DFT results

formula  symmetry  system  theory  remark  result
(100)-oriented CoMnS₃ surface  No. 11  11.3 Å film  PBEsol  -  mean density of states in a window of roughly ±0.2 eV centred on E_F 0.550 states/eV per atom; spin polarization around the Fermi energy 6.33 %; largest single-site spin moment (m_max) 2.617 μ_B
La2Au4Ag3  -  (001) film, about 7 Å thick (on the ordered crystal's own axes), with Zn for the outermost Au  PBEsol  -  mean density of states in a window of roughly ±0.2 eV centred on E_F 0.845 states/eV per atom
SrAgCu₂Sb₂  No. 164  -  WC  -  mean density of states in a window of roughly ±0.2 eV centred on E_F 0.450 states/eV per atom
CaPd₂GaGe  No. 129  -  vdW-DF-cx  -  mean density of states in a window of roughly ±0.2 eV centred on E_F 0.531 states/eV per atom
Zn₂InSb₂  No. 164  -  HSEsol  -  mean density of states in a window of roughly ±0.2 eV centred on E_F 0.295 states/eV per atom
NbRh₂Al₃  -  (110) thin film, about 8 Å thick (on the ordered crystal's own axes), with Cu for the outermost Al  HSE06  -  mean density of states in a window of roughly ±0.2 eV centred on E_F 0.380 states/eV per atom
Ta5Mo  P4/mmm  -  HSE06  -  mean density of states in a window of roughly ±0.2 eV centred on E_F 0.941 states/eV per atom
K₂NaCdF₆  No. 87  -  r2SCAN  doubtful: the average over energy may be far from the value at the Fermi level itself, and can even change the other way  mean density of states in a window of roughly ±0.2 eV centred on E_F 0.917 states/eV per atom
(100)-oriented Ca₂Pt₂In surface  No. 15  14.5 Å film  PBEsol  -  mean density of states in a window of roughly ±0.2 eV centred on E_F 0.478 states/eV per atom
(100)-oriented RhCu₃ surface  No. 139  5.5 Å film  PBEsol  -  mean density of states in a window of roughly ±0.2 eV centred on E_F 1.123 states/eV per atom
Cu₃Si  No. 221  -  PBEsol  -  mean density of states in a window of roughly ±0.2 eV centred on E_F 0.281 states/eV per atom; mean carrier speed at the Fermi energy 9.933 10⁵ m/s
(100)-oriented Pd₂CuIn surface  No. 139  6.1 Å film  r2SCAN+SOC  -  mean density of states in a window of roughly ±0.2 eV centred on E_F 0.340 states/eV per atom
La₂AsTe  No. 123  -  PBEsol  -  mean density of states in a window of roughly ±0.2 eV centred on E_F 0.406 states/eV per atom; mean carrier speed at the Fermi energy 6.442 10⁵ m/s; isotropic shear modulus μ (Hill approximation) 36.12 GPa; VRH-averaged elastic modulus E 91.99 GPa; C11 114.3 GPa; C12 71.32 GPa
NbCuAl  No. 107  -  BEEF-vdW  -  mean density of states in a window of roughly ±0.2 eV centred on E_F 0.434 states/eV per atom; mean carrier speed at the Fermi energy 4.708 10⁵ m/s
(110)-oriented NbW₄ surface  No. 12  4.2 Å film  PBEsol  -  mean density of states in a window of roughly ±0.2 eV centred on E_F 0.962 states/eV per atom
InSb2Te4  R-3m  sheet, 1 layer  rev-vdW-DF2  doubtful  mean density of states in a window of roughly ±0.2 eV centred on E_F 0.542 states/eV per atom
Hf₂ZnIn  No. 123  -  LDA  -  mean density of states in a window of roughly ±0.2 eV centred on E_F 0.804 states/eV per atom; isotropic shear modulus μ (Hill approximation) 53.27 GPa; VRH-averaged elastic modulus E 139.7 GPa; C11 174.1 GPa; C12 96.01 GPa; C13 99.42 GPa
In2PSb  P21/m  (010) surface, 11.0 Å film  BEEF-vdW  -  mean density of states in a window of roughly ±0.2 eV centred on E_F 0.419 states/eV per atom
(010)-oriented VMoAs₄ surface  No. 8  8.2 Å film  HSE12s  -  mean density of states in a window of roughly ±0.2 eV centred on E_F 0.221 states/eV per atom
(100)-oriented SrHfPt surface  No. 129  11.7 Å film  HSE06  -  mean density of states in a window of roughly ±0.2 eV centred on E_F 0.785 states/eV per atom
CaMgSb  I4/mmm  (100) surface, 8.8 Å film  LDA  -  mean density of states in a window of roughly ±0.2 eV centred on E_F 0.399 states/eV per atom
CuAl₂Se₄  No. 121  -  SOGGA  -  mean density of states in a window of roughly ±0.2 eV centred on E_F 0.495 states/eV per atom
(100)-oriented SrPt₂GaAl surface  No. 119  6.3 Å film  r2SCAN+SOC  -  mean density of states in a window of roughly ±0.2 eV centred on E_F 0.411 states/eV per atom
PtAg₃Zn₄  -  (110) thin film, about 8 Å thick, with In for the outermost Ag  GAM  -  mean density of states in a window of roughly ±0.2 eV centred on E_F 0.358 states/eV per atom